corundum-type In2O3 in R-3c, (0001) surface, 4.9 Å film; CHGNet 0.3.0 (machine-learned potential); E_surf 0.8 J/m²
TaNb5N10 in Cm; DFT (PBEsol); cell volume per atom 13 Å³/atom